DFT results

formula & space group & theory & remark & CBM effective mass [m0] \\
\hline
ordered GeSe$_{0.25}$S$_{0.75}$ & Pm, no. 6 & r2SCAN-L & doubtful & 0.32 \\
ordered Cs$_{0.25}$K$_{0.25}$Rb$_{0.5}$BrF & Amm2, no. 38 & GAM & - & 1.15 \\
CuInSO & C2/m, no. 12 & r2SCAN+D3(BJ) & - & 0.30 \\
NaGaS$_2$ & I$\bar{4}$2d, no. 122 & DFT (PBEsol) & - & 0.27 \\
MgAg$_2$SiS$_4$ & I$\bar{4}$, no. 82 & hybrid DFT (HSE06) & - & 0.25 \\
ordered Cs$_2$Se$_{0.5}$S$_{2.5}$ & Cm, no. 8 & r2SCAN+D4 & - & 0.66 \\
ordered AlP$_{0.8}$Sb$_{0.2}$ & Imm2, no. 44 & DFT (r2SCAN) & - & 0.33 \\
MgZnCdSSe$_2$ & Cc, no. 9 & DFT (PBEsol) & - & 0.15 \\
Rb$_2$CuAuC$_4$ & Pmmm, no. 47 & MS1 & - & 0.43 \\
Li$_3$TaSe$_4$ & P$\bar{4}$3m, no. 215 & DFT (r2SCAN) & doubtful & 1.64 \\
LiCd$_2$GaSe$_4$ & I$\bar{4}$, no. 82 & DFT (PBEsol) & - & 0.13 \\
GaAsSSe$_3$ & P1, no. 1 & DFT-LDA & doubtful: it relaxed to a cell whose proportions differ from the given one's by over 8% & 0.52 \\